formula & space group & system & method & remark & result \\
\hline
trigonal Al$_3$Pt$_2$ & P-3m1, trigonal & suspended (10-10)-oriented film, 1.9 nm in thickness,, 16 atomic planes, top and bottom surfaces terminated by aluminum & PBEsol on rescaled r2SCAN geometries & this method missed its lab check on elements' work functions & electron work function 3.92 eV \\
tetragonal W$_2$N & I4$_1$/amd, tetragonal & freestanding 0.48-nm-diameter nanowire oriented along the [110] direction, 9 atoms/cell, cell formula W$_6$N$_3$ & RPBE on rescaled r2SCAN geometries & this method missed its lab check on elements' work functions; partly reconstructed from the ideal cut & electron work function 3.79 eV \\
adlayer of CuCp on Al/Cu-terminated η2-CuAl(001) (axes b < c < a) & - & supercell area of 1.48 nm² & rev-vdW-DF2 & - & work function Φ at 4.7 nm⁻² 4.54 eV; mean atoms-in-molecules (Bader) net charge per adsorbate at 4.7 per square nanometre -0.60 e \\
initially bare Ag(111), after adsorbing 27.8 H per nm² & - & 0.86 nm² cell & r2SCAN+rVV10 & a rebuilt layer, which a real surface needn't reach; this method missed its lab check on level shifts & E$_{vac}$ − E$_F$ 5.03 eV; work function shift with respect to the unmodified surface 0.53 eV \\
Pd(111) slab, initially bare, with Br surface coverage of 15.3 atoms per square nanometre & - & 0.79 nm² supercell & r2SCAN+rVV10 & a rebuilt layer, which a real surface needn't reach; its electronic state is in doubt; r2SCAN+rVV10's magnetism here may be an artefact; this method missed its lab check on level shifts & E$_{vac}$ − E$_F$ 5.59 eV; work function shift with respect to the unmodified surface 0.33 eV \\
initially bare Rh(100), after adsorbing 13.9 Br per nm² & - & 1.15 nm² cell & r2SCAN+rVV10 & a rebuilt layer, which a real surface needn't reach; its electronic state is in doubt; this method missed its lab check on level shifts & E$_{vac}$ − E$_F$ 5.52 eV; work function shift with respect to the unmodified surface 0.32 eV \\
orthorhombic ZrSi$_2$ & Cmcm, orthorhombic & suspended (010)-oriented film, 3.96 nm in thickness,, 26-atomic-layer slab, Si-terminated on both sides, unrelaxed spacing of 2.14 Å to the subsurface Zr layer & PBEsol on rescaled r2SCAN geometries & this method missed its lab check on elements' work functions & electron work function 5.30 eV \\
Nb3Al & Pm-3n & free-standing 0.58 nm diameter [110] nanowire, 11 atoms per repeat, as Al3Nb8 & r2SCAN & this method missed its lab check on elements' work functions; partly reconstructed from the ideal cut; magnetic here, unlike the bulk, perhaps spuriously; counted from a Fermi level inside its gap & electron work function 3.60 eV \\